Simulation summary

[PBEsol on HSE06 geometries] silicon-I, substitutional gold impurity paired with interstitial lithium, charge +1, spin 3/2, about C3v symmetry, nucleus: Au with 4 Si at 2.42 to 2.47 Å and 1 Li at 2.47 Å, part of the defect and with the most spin (remark: the ground state is unsure): spin-up minus spin-down electron count in the atom's Voronoi cell = 0.369 electrons
[r2SCAN on HSE06 geometries] zirconium silicate in I41/amd, No. 141, vacancy on the oxygen sublattice paired with interstitial hydrogen, charge -2, spin 1/2, about C1 symmetry, nucleus: Si with 3 O at 1.70 to 1.72 Å, 2.75 Å from the atom with the most spin: spin-up minus spin-down electron count in the atom's Voronoi cell = 0.057 electrons
[PBEsol on HSE06 geometries] monoclinic hafnium oxide in P21/c, No. 14, substitutional osmium impurity at the hafnium site, charge 0, spin 1, about C1 symmetry, nucleus: Hf with 7 O at 2.04 to 2.29 Å, 3.35 Å from the atom with the most spin, mean of 2 alike: spin-up minus spin-down electron count in the atom's Voronoi cell = 0.003 electrons
[r2SCAN on HSE06 geometries] low quartz (silica), substitutional magnesium impurity at the silicon site paired with a substitutional sulfur impurity at the oxygen site, charge +1, spin 1/2, about C1 symmetry, nucleus: Si with 3 O at 1.59 to 1.61 Å and 1 S at 2.32 Å, 2.32 Å from the atom with the most spin (remark: this charge is never the stable one): spin-up minus spin-down electron count in the atom's Voronoi cell = 0.003 electrons